1. GaAg2Sr (R-3m, No. 166), uniaxial strain ∥ [1-100]: +0.8%: SevenNet-0 (machine-learned potential) (remark: without LO-TO splitting) top zone-centre optical mode 132 cm⁻¹
2. Cd3BeTe2Se2 (Cmm2, No. 35): HSE06 hybrid DFT ⟨dNN⟩ for Te 2.484 Å